Simulation summary

formula	space group	system	functional	remark	result
Y4C2Te	P21/m	P substituting for Te, 1 in 4	v2-sregTM	-	electronic DOS in a window of about ±0.4 eV centered on the Fermi energy 0.498 states/eV per atom
In2Al2N3P	P3m1	(11-20) surface, 6.8 Å film	r2SCAN	-	electron affinity 4.0 eV
NiCu2Al	#139	(100) surface, t_film = 7.0 Å	PBEsol	-	electronic DOS in a window of about ±0.2 eV centered on the Fermi energy 0.445 states/eV per atom
Co8NiAg	#156	-	HSE06	-	electronic DOS in a window of about ±0.4 eV centered on the Fermi energy 0.224 states/eV per atom; spin polarization around the Fermi energy -4.88 %; largest single-site spin moment (m_max) 2.262 μB
HfTaSn2S8	#12	Ge(Sn) defect, site fraction 1/4	r²SCAN+SOC	-	electronic DOS in a window of about ±0.4 eV centered on the Fermi energy 0.225 states/eV per atom
Sr2CaPbS4	#10	-	r2SCAN	-	lattice constant a 7.266 angstrom; lattice parameter b 4.205 angstrom; length of lattice vector c 7.311 angstrom; β (conventional cell) 109.4 °
Ca2Ga2Al5	#123	-	MS2	-	electronic DOS in a window of about ±0.4 eV centered on the Fermi energy 0.323 states/eV per atom
MgCd3STe3	#160	-	PBEsol	-	calculated largest gap near E_F 0.476 eV; calculated E_LUMO − E_HOMO 0.476 eV
Mg3Y3Pt2Al	#157	La(Y) defect, site fraction 1/9	r2SCAN	-	electronic DOS in a window of about ±0.4 eV centered on the Fermi energy 0.645 states/eV per atom
V2NiSi2	#12	Fe(Ni) defect, site fraction 1/6	SOGGA	doubtful: it includes the strain energy of another functional's geometry	substitution energy E_sub 0.6 eV
TaIrRhZn	I-4m2	neutral Ta-on-Zn antisite, 32-atom cell	BEEF-vdW	-	electronic DOS in a window of about ±0.4 eV centered on the Fermi energy 0.403 states/eV per atom
IrO2	Pa-3	Cd substituting for Ir, 1 in 16	r2SCAN	-	lattice constant a 4.906 angstrom; average nearest-neighbor distance at the 6-coordinate dopant site 2.174 angstrom; change in cell volume per atom 1.520 %
Y2CrMnO6	P21/c	-	HSE06	not the ground state	cell volume per atom 11 Å³/atom
In3BiTe4	#139	neutral Bi(In) defect (site 2 of 2), 32 atoms/cell	vdW-DF2	-	electronic DOS in a window of about ±0.4 eV centered on the Fermi energy 0.456 states/eV per atom
Rb3PtH5	#127	Ga(Pt) defect, site fraction 1/4	PET-OMat-S (machine-learned potential)	-	substitution energy E_sub 1.3 eV
FeCo4Ge	-	(100) film, about 15 Å thick (on the ordered crystal's own axes)	SOGGA	-	magnetic moment 1.3 μB/atom
Mg6SiCTe2	Fm-3m	-	LDA	doubtful	total (electronic + ionic) dielectric constant 64
MnFe	#164	-	PET-OMat-S (machine-learned potential)	-	E_form 0.1 eV/atom
Ba2UCoO6	Fm-3m	-	MACE-MPA-0 (machine-learned potential)	-	cell volume per atom 15 Å³/atom
BaSnNb2O8	#2	neutral V(Nb) defect, 36 atoms/cell	r²SCAN+D3(BJ)	-	cell spin magnetic moment 1 μB; largest single-site spin moment (m_max) 0.310 μB
Ni4CuSn	C2/m	(100) surface, 11.5 Å film	vdW-DF	-	work function Φ 4.0 eV
SrNi2Ga2	P4/nmm	-	PBEsol	-	electronic DOS in a window of about ±0.2 eV centered on the Fermi energy 0.637 states/eV per atom; Voigt–Reuss–Hill shear modulus 26.79 GPa; Hill-averaged Young's modulus 73.00 GPa; C11 140.5 GPa; C12 48.33 GPa; C13 76.23 GPa
Sn3GeSi2	#119	neutral V(Sn) defect (next to 4 Si), 30 atoms/cell	PBEsol	-	average outward breathing displacement of the defect's nearest neighbours -0.824 angstrom; largest host-atom relaxation distance 2.654 angstrom
Y6RuI10	P-1	neutral Ru-on-I antisite (site 2 of 5), 34-atom cell	HSE06	doubtful	calculated largest gap near E_F 0.459 eV